Simulation summary

* orthorhombic CaCuZn<sub>3</sub> (Cmcm): r2SCAN meta-GGA interband ε2 (0.5 eV) 78, interband ε2 (0.75 eV) 59, interband ε2 (1 eV) 29, interband ε2 (1.25 eV) 23, interband ε2 (1.5 eV) 21, interband ε2 (2 eV) 10